* Ho2CdS4 (space group Fd-3m): r²SCAN+rVV10 average Ho Bader charge 1.97 e, average Cd Bader charge 1.01 e, average S Bader charge -1.24 e
* tetragonal Sr2Pd3CuSb4 (space group P-4m2, No. 115): r²SCAN average Sr Bader charge 1.44 e, average Pd Bader charge -0.70 e, average Cu Bader charge -0.06 e, average Sb Bader charge -0.18 e